DFT results

An O atom (bonded to 2 Ga and 1 Zn at 1.82 to 1.94 Å) in amorphous In-Ga-Zn oxide (In:Ga:Zn = 1:4:1) (defect-free, quenched sample 1) was studied in r²SCAN (remark: such values missed their lab check; a learned potential made the glass), where its quadrupole coupling C_Q of ¹⁷O equals 5.69 MHz and its field-gradient asymmetry η equals 0.34.
Within r2SCAN+rVV10, Na_ad on free-standing ML 2H-MoS2 (remark: depends on the cell's size; not checked against measurements) is found to have a formation energy when neutral (from bcc Na) of -0.47 eV.
the gas-phase reaction V(NEtMe)4 + NH3 → V(NH2)(NEtMe)3 + HNEtMe was studied in transition-state theory on ωB97M-V//PBE0-D3(BJ) (remark: not checked against measurements; the barrier from the reactants' complex may be much higher), where its log10 of the rate per molecule in s⁻¹ under 100 Pa of the co-reactant (200 °C) equals -6.9, its log10 of the rate per molecule in s⁻¹ under 100 Pa of the co-reactant (300 °C) equals -5.5 and its log10 of the rate per molecule in s⁻¹ under 100 Pa of the co-reactant (400 °C) equals -4.4.
Within harmonic transition-state theory on RPBE//rev-vdW-DF2, the reaction TiCl4* + Si* → TiCl3* + SiCl* on Si-terminated C54-TiSi2(111) (remark: the surface itself rearranges) is found to have a log10 of the forward rate constant in s⁻¹ (200 °C, per site at unit coverages) of 6.7, a log10 of the forward rate constant in s⁻¹ (300 °C, per site at unit coverages) of 7.7 and a log10 of the forward rate constant in s⁻¹ (400 °C, per site at unit coverages) of 8.4.